{"formula": "Al3Tl6AgMg2Ca3", "sg": "F222", "xc": "DFT-LDA", "remark": "doubtful: it includes the strain energy of another functional's geometry", "mixing enthalpy with respect to I-4m2 CaMgTl2Al and I-4m2 CaAgTl2Al [meV atom⁻¹]": -0.988}